Computed values

crystal	case	method	remark	result
Si-Si bond cleavage in SiH2(SiH3)-SiH3 (a cluster model of silicon) by HF2⁻ in aqueous solution	no further explicit waters, etchant at 1 mol/L, an alternative to the lowest path found, direct path with no adduct	LC-ωPBE-D3(BJ)/SMD//B3LYP-D4	this method missed its lab check; with so few waters the barrier may be far off	ΔG‡(25 °C, largest rise from reactants or any earlier minimum) 95.6 kJ mol⁻¹
interstitial O near the interface of orthorhombic Hf0.5Zr0.5O2(100) on amorphous SiO2	0.8 Å into the amorphous SiO2 from interface 2, bonded to 1 O + 1 Si at charge +2, bonded to 1 Hf + 2 Si at charge -2	HISS	one site in one model; the same calculation in HSE06 missed its lab check	trap level Et(+1/0) referenced to EV of orthorhombic Hf0.5Zr0.5O2 2.02 eV
amorphous SiO2 (OH/Si = 1/6, modeled as Si36O75H6)	reaction Si-O + H2S → Si-SH + H-O of one molecule with one Si-O bond, one scissile bond of 1.61 Å selected for a low-lying transition state, with 4 O around the target Si and 2 Si around the leaving O, whose other bond is at 140° to it	r2SCAN+rVV10	not checked against measurements; the glass is a bond-switching model	energy of the unreacted molecule adjacent to the bond vs. the isolated molecule and guest-free glass -0.50 eV
sapphire (Al2O3)	Rh_Al defect, charge +1, spin 1/2, about C1 symmetry, nucleus: Al with 6 O at 1.83 to 2.01 Å, 2.84 Å from the atom with the most spin	r2SCAN on HSE06 geometries	the isotropic part lacks core polarization	isotropic component of the aluminum-27 hyperfine interaction 5.30 MHz; ²⁷Al anisotropic hyperfine constant b (A∥ = a + 2b) 1.04 MHz